Computed values

Task: estimate the collision-limit rate theory on r2SCAN-D4//ωB97X-D3(BJ) result for the metathesis reaction CuI + BH3 → CuH + BH2I in the gas phase (remark: not checked against measurements; no saddle was found, and the real rate may be far lower; one step's saddle wasn't found in DFT).
Answer: log10 of an upper bound on the rate constant in cm³ molecule⁻¹ s⁻¹ (100 °C, high-pressure limit) -19.7, log10 of an upper bound on the rate constant in cm³ molecule⁻¹ s⁻¹ (200 °C, high-pressure limit) -17.4, log10 of an upper bound on the rate constant in cm³ molecule⁻¹ s⁻¹ (300 °C, high-pressure limit) -15.9 and log10 of an upper bound on the rate constant in cm³ molecule⁻¹ s⁻¹ (400 °C, high-pressure limit) -14.8

Q: What does PBEsol ΔSCF on r2SCAN+rVV10 geometries give for a Sn atom (bonded to 4 N, and to Co and Si of the surface) of intact adsorbed Sn(NMe2)4 on clean CoSi2(111) surface with Si–Co–Si trilayer termination (adsorbate coverage of 0.91 per nm²) (remark: its lab check passed, but had no case like this; partly dissociated, with a bond stretched by over 18%; its calibration, in a metal, may not carry over; at best metastable, as a reacted form is lower)?
A: The core-level Sn 3d5/2 binding energy (from the Fermi level, calibrated to one measured line) is 485.97 eV.

Task: estimate the r2SCAN-D4//PBE0-D3(BJ) result for the gas-phase reaction Ti(CH3)2Cp2 → Ti(CH3)Cp2 + CH3.
Answer: reaction enthalpy at 298 K 171.1 kJ/mol

Q: What does LDA give for a 5-layer stack of WS2 in AbA BcB CbC BcB CaC stacking (stacking written from the bottom layer up, anion sites capitalized) (remark: not checked against measurements; the LDA lacks long-range dispersion)?
A: The interlayer binding energy (per interface) is 12.38 meV/Å².

Task: estimate the r2SCAN+rVV10 result for monoclinic (P21/c) ZrO2 with Sm on 12.5% of the cation sites and compensating vacancies on 3.12% of the O sites (stress-free, one quasi-random Zr28Sm4O62 cell).
Answer: mean static permittivity (at fixed strain) 19.8, lowest principal static permittivity (at fixed strain) 16.9, middle principal static permittivity (at fixed strain) 20.5 and highest principal static permittivity (at fixed strain) 22.1

Task: estimate the HSE06 on r2SCAN geometries result for an In atom (bonded to 6 O; 3.42 Å from the defect) at interstitial H (charge -1; as H on metal; nearest metals Zn at 1.7 Å, Ga at 1.7 Å, Ga at 3.1 Å, In at 3.4 Å and In at 3.4 Å) in amorphous InGaZnO4 (remark: such values missed their lab check, which had only other elements; a learned potential made the glass; usually not the lowest form at this charge; includes a lasting rearrangement of the glass; the sign means little, as η is near 1).
Answer: quadrupole coupling C_Q of ¹¹⁵In -331 MHz

Task: estimate the transition-state theory on ωB97M-V//r2SCAN+rVV10 result for the reaction La-O-H* + Hf(NMe2)4 → La-O-Hf(NMe2)3* + HNMe2 (next cycle's ligand exchange; following O-H* + LaCp3 → O-La(C5H5)2* + CpH and then O-La(C5H5)2* + H2O → O-La(C5H5)(OH)* + CpH and then O-La(C5H5)(OH)* + H2O → O-La(OH)2* + CpH; the grafted La is bonded to two O and two OH of the surface) on α-cristobalite SiO2(101) surface with a single-silanol density of 4.9 nm⁻² (in-plane supercell area 1.63 nm²) (remark: r2SCAN+rVV10 missed its lab check on barriers; a barrierless path may exist; a lower path may exist; other bonds change too).
Answer: log10 of the rate constant of crossing the barrier in s⁻¹ (from the adsorbed state, 100 °C) 2.0, log10 of the rate constant of crossing the barrier in s⁻¹ (from the adsorbed state, 200 °C) 4.3, log10 of the rate constant of crossing the barrier in s⁻¹ (from the adsorbed state, 300 °C) 5.7 and log10 of the rate constant of crossing the barrier in s⁻¹ (from the adsorbed state, 400 °C) 6.7

Q: What does r2SCAN give for SnO2 (P42/mnm) with Bi on 2.08% of the Sn sites (5.7×10²⁰ cm⁻³) (periodic array of neutral dopants, at the undoped r2SCAN lattice, no spin-orbit coupling) (remark: not checked against measurements; its carriers are neither clearly free nor bound)?
A: The magnetic moment per dopant is 0.93 μB, the magnetic moment on Bi is 0.24 μB and the magnetic moment on Bi's neighbors is 0.53 μB.

Task: estimate the rev-vdW-DF2 result for the band of the antisymmetric Si-H stretch of SiH3 bonded to Si (one mode per cell) at the reacting site after the step SiH4(g) → SiH3* + H* (at the two atoms of one dimer (bare Si and bare Si)) on clean Si0.5Ge0.5(001)-2×1 (2.5 nm² cell) (remark: not checked against measurements; the product may have lower forms).
Answer: infrared intensity (per cell, field normal to the surface) 1.8 km/mol

Task: estimate the r2SCAN+rVV10 result for Gd-doped wurtzite AlN with Gd on 33.3% of cation sites ((0001) growth plane, +1% biaxial strain, disorder represented by a single quasi-random Al32Gd16N48 supercell) (remark: the same calculation in HSE06 missed its lab check; 4f levels left out).
Answer: computed band gap (counting any defect levels) 2.86 eV

Q: What does HSE06 on r2SCAN geometries give for InP (F-43m) with Cd on 3.7% of the In sites (7.3×10²⁰ cm⁻³) (periodic array of neutral dopants, at the undoped r2SCAN+rVV10 lattice, no spin-orbit coupling) (remark: not checked against measurements)?
A: The shift of the valence band edge on doping (aligned at the host's cores) is 0.123 eV, the spectral weight kept by the valence band edge is 95 %, the share of the valence band edge on Cd is 2.8 %, the shift of the conduction band edge on doping (aligned at the host's cores) is 0.064 eV, the spectral weight kept by the conduction band edge is 98 % and the share of the conduction band edge on Cd is 0.7 %.

Task: estimate the r2SCAN+rVV10 result for the reaction C3H9Si* + H2 → C3H10Si + H* at a full inhibitor layer of (dimethylamino)trimethylsilane (bound by SiMe3(NMe2) + H* → SiC3H9* + C2H7N; 3.0 per nm²) on hydroxylated m-ZrO2(-111) surface (4.5 bridging OH/nm²) (in-plane cell area 1.33 nm²).
Answer: length of the new H-O bond in the product 0.96 Å

Q: What does r2SCAN+rVV10 give for an isolated slab with 3 metal-atom layers built from bulk ferroelectric Pca21 HfO2 in the (111) orientation (P along [001], double-sided H2O adsorption (4 per face) with 1 H⁺ removed at P+ and re-adsorbed at P−, all per 45 Å² cell) (remark: not checked against measurements)?
A: The mean bond length of OH bound to 2 cations (at the polarization's negative face) is 2.19 Å, the mean Bader charge of OH bound to 2 cations (at the polarization's negative face) is -0.70 e, the mean Bader charge of H2O bound to no cations (at the polarization's negative face) is -0.02 e, the mean bond length of H2O bound to 1 cation (at the polarization's negative face) is 2.32 Å and the mean Bader charge of H2O bound to 1 cation (at the polarization's negative face) is 0.01 e.

Task: estimate the r2SCAN + Landauer transport result for fcc Cu Σ5 (310)[001] symmetric tilt grain boundary with Ti segregant (taking the place of copper atoms, 2.47 solute atoms per square nanometre) (remark: this method missed its lab check on pure metals' clean boundaries; may not be converged).
Answer: specific resistance added to the clean boundary's 0.312 fΩ m², specific resistance 0.464 fΩ m², mean electron reflection probability 34.7 % and Landauer conductance per area 0.7477 ×10¹⁵ S/m²

Task: estimate the ωB97X-D3(BJ) result for gaseous PO(OH)⁻ (doublet, anion of: hydroxooxophosphorus).
Answer: Hirshfeld charge on the P atom -0.21 e, Hirshfeld charge on the lone O on the central P -0.54 e, Hirshfeld charge on the hydroxo ligand -0.25 e, Hirshfeld spin population on the P atom 0.72, Hirshfeld spin population on the lone O on the central P 0.20 and Hirshfeld spin population on the hydroxo ligand 0.08

Task: estimate the r2SCAN ΔSCF on r2SCAN+rVV10 geometries result for a Si atom (bonded to O and 3 C) of intact adsorbed SiMe3(OEt) on Al2O3 (amorphous, 7.2 surface OH per nm²) (adsorbate coverage of 0.90 per nm²) (remark: not checked against measurements; one small patch, and a learned potential made the glass; the surface is metastable, as it has a lower form).
Answer: core-level Si 2p3/2 binding-energy shift (relative to Si bonded to O and 3 C in gaseous SiMe3(OEt)) 0.51 eV, initial-state part of the Si 2p3/2 shift (relative to Si bonded to O and 3 C in gaseous SiMe3(OEt)) 1.27 eV and final-state (screening) part of the Si 2p3/2 shift (relative to Si bonded to O and 3 C in gaseous SiMe3(OEt)) -0.76 eV